DFT results

## Sr2ZrTiO6 [P4/mmm]
r2SCAN results
calculated smallest direct gap: 2.576 eV